InSbTe3 in R3m, no. 160 was studied in revPBE+D3(BJ), where its calculated band gap equals 0.00 eV. Ga incorporated on the Sn sublattice (4-fold site) in Sn2Si3C2Ge3 in Cm, no. 8 (1 in 6) was studied in PBEsol, where its electronic DOS in a window of about ±0.4 eV centered on the Fermi energy equals 0.169 states/eV per atom. O incorporated on the N sublattice in GaAl2BNP3 in Amm2, no. 38 (1 in 4) was studied in PBE (remark: doubtful: it includes the strain energy of another functional's geometry), where its substitution energy E_sub equals -1.87 eV. Within PBEsol, LiAgNb2N3F3 in C2 (remark: doubtful) is found to have a hole effective mass (harmonic mean over directions) of 0.701 m_e. The (100) surface of Ga4AlP5 in Imm2 (3.9 Å film) was studied in PBE, where its electron affinity equals 3.68 eV. Within PBE, S incorporated on the N sublattice in Ti3CN2 in P-3m1, no. 164 (1 in 8) is found to have a substitution energy E_sub of 2.47 eV. A (110) film of gallium phosphide (about 10 Å thick, with Sb for the outermost P) was studied in PBEsol, where its work function equals 4.07 eV. Within PBE, the (11-20) surface of GaAlNP in R3m (7.1 Å film) is found to have an electron affinity of 4.43 eV. W2Hf2C3 in R-3m, no. 166 was studied in PBE, where its cell parameter a equals 3.166 Å and its c lattice constant equals 30.94 Å. The (010) surface of Ga2GeSiO7 in Cm, no. 8 (12.2 Å film) was studied in r2SCAN+D3(BJ), where its electron affinity equals 4.63 eV. Within r2SCAN+D3(BJ), a sheet of In2SeS in P3m1, no. 156 (3 layers) (remark: doubtful) is found to have an electron affinity of 4.75 eV. Y incorporated on the Hf sublattice (site 1 of 2) in Hf2Si3C5 in P3m1, no. 156 (1 in 8) was studied in r2SCAN, where its substitution energy E_sub equals 2.52 eV.